Calculated properties

| Crystal | System | Functional | Remark | Gallium-71 quadrupolar coupling C_Q [MHz] |
|---|---|---|---|---|
| reduced-density amorphous InGaZnO₄ (ρ = 5.24 g cm⁻³) | Ga atom (bonded to 4 O at 1.77 to 1.94 Å), defect-free, quenched sample 7 | LAK on r²SCAN geometries | such values missed their lab check; a learned potential made the glass | -27.7 |